Calculated properties

compound  space group  functional  result
Ta3VO10  P1  r2SCAN  mean distance from V to its 6 nearest neighbours 1.920 Å
V3GeO8  Immm  r2SCAN  mean distance from V to its 6 nearest neighbours 1.929 Å
Nb2VGa3F18  P-1  PBEsol  mean distance from V to its 6 nearest neighbours 1.800 Å
NbVP8  C2  r2SCAN  mean distance from V to its 6 nearest neighbours 2.416 Å; mean distance from Nb to its 6 nearest neighbours 2.486 Å